Computed values

r²SCAN on HSE06 geometries predicts that interstitial Fe in diamond cubic Si in Fd-3m (charge 0, spin 1, about Td symmetry) has a summed spin population Σρ(Fe) of 2.11 electrons and a summed spin population Σρ(Si) of -0.11 electrons.

HSE06 hybrid DFT predicts that a substitutional iron impurity at the gallium site in GaN (charge -1, spin 2, about Cs symmetry) has a summed spin population Σρ(Fe) of 3.64 electrons, a summed spin population Σρ(Ga) of 0.07 electrons and a summed spin population Σρ(N) of 0.28 electrons.